First-principles data

[r2SCAN] interstitial H in amorphous In-Zn oxide (In:Zn = 1:1), charge -1, with H bonded to Zn at 1.61 Å, Zn at 1.64 Å, and 2.50 Å from the nearest O (remark: a learned potential made the glass; this method's wavenumbers just missed their lab check): frequency of the highest harmonic H mode = 1705 cm⁻¹, Bader charge on H = -0.41 e
[r2SCAN] V_O filled by one H in low-density amorphous InGaZnO₄ (mass density 5.53 g/cm³), +1 charge state, H–Ga and H–In bond lengths 1.58 and 2.35 Å, shortest H···O distance 2.51 Å (remark: a learned potential made the glass; this method's wavenumbers just missed their lab check): frequency of the highest harmonic H mode = 1828 cm⁻¹, Bader charge on H = -0.43 e
[r2SCAN] O vacancy occupied by a single H atom in amorphous In-Ga-Zn-O (In:Ga:Zn = 2:1:3), In–H–In bridge in charge state +1, bonds of 1.89 and 2.08 Å, min. H···O separation 2.67 Å (remark: a learned potential made the glass; this method's wavenumbers just missed their lab check): frequency of the highest harmonic H mode = 1295 cm⁻¹, Bader charge on H = -0.47 e
[r2SCAN] an O vacancy holding one H in amorphous In-Ga-Zn oxide (In:Ga:Zn = 5:1:3), charge -1, with H bonded to Zn at 1.66 Å, Zn at 1.77 Å, and 2.76 Å from the nearest O (remark: a learned potential made the glass; this method's wavenumbers just missed their lab check): frequency of the highest harmonic H mode = 1528 cm⁻¹, Bader charge on H = -0.49 e
[r2SCAN] V_O filled by one H in amorphous Ga-Zn-O, Ga:Zn = 1:2, Zn–H–Zn bridge in charge state -1, bonds of 1.60 and 1.76 Å, min. H···O separation 2.47 Å (remark: a learned potential made the glass; this method's wavenumbers just missed their lab check): frequency of the highest harmonic H mode = 1690 cm⁻¹, Bader charge on H = -0.41 e
[r2SCAN] V_O filled by one H in amorphous In-Ga-O, In:Ga = 1:5, -1 charge state, H–In and H–Ga bond lengths 1.68 and 2.13 Å, shortest H···O distance 2.42 Å (remark: a learned potential made the glass; this method's wavenumbers just missed their lab check): frequency of the highest harmonic H mode = 1932 cm⁻¹, Bader charge on H = -0.34 e
[r2SCAN] H_i in a-Ga-Zn-O (Ga:Zn = 5:1), -1 charge state, H–Ga and H–Zn bond lengths 1.71 and 1.74 Å, shortest H···O distance 2.56 Å (remark: a learned potential made the glass; this method's wavenumbers just missed their lab check): frequency of the highest harmonic H mode = 1566 cm⁻¹, Bader charge on H = -0.48 e
[r2SCAN] interstitial H in a non-crystalline In-Ga-Zn mixed oxide (In:Ga:Zn = 2:1:2 by moles of metal), -1 charge state, H–Zn and H–In bond lengths 1.64 and 2.07 Å, shortest H···O distance 2.56 Å (remark: a learned potential made the glass; this method's wavenumbers just missed their lab check): frequency of the highest harmonic H mode = 1493 cm⁻¹, Bader charge on H = -0.45 e
[r2SCAN] H_i in a-In-Zn-O (In:Zn = 5:1), In–H–In bridge in charge state -1, bonds of 1.86 and 2.03 Å, min. H···O separation 2.44 Å (remark: a learned potential made the glass; this method's wavenumbers just missed their lab check): frequency of the highest harmonic H mode = 1393 cm⁻¹, Bader charge on H = -0.43 e
[r2SCAN] O vacancy occupied by a single H atom in amorphous In-Ga-Zn-O (In:Ga:Zn = 5:1:6), -1 charge state, H–Zn and H–In bond lengths 1.67 and 1.84 Å, shortest H···O distance 2.46 Å (remark: a learned potential made the glass; this method's wavenumbers just missed their lab check): frequency of the highest harmonic H mode = 1725 cm⁻¹, Bader charge on H = -0.46 e
[r2SCAN] V_O filled by one H in amorphous In-Zn-O, In:Zn = 2:1, -1 charge state, H–Zn and H–In bond lengths 1.78 and 2.06 Å, shortest H···O distance 2.56 Å (remark: a learned potential made the glass; this method's wavenumbers just missed their lab check): frequency of the highest harmonic H mode = 1080 cm⁻¹, Bader charge on H = -0.50 e
[r2SCAN] interstitial H in a non-crystalline In-Ga-Zn mixed oxide (In:Ga:Zn = 1:2:1 by moles of metal), In–H configuration (1.70 Å), 2.17 Å between H and the closest O, charge state q = -1 (remark: a learned potential made the glass; this method's wavenumbers just missed their lab check): frequency of the highest harmonic H mode = 1872 cm⁻¹, Bader charge on H = -0.31 e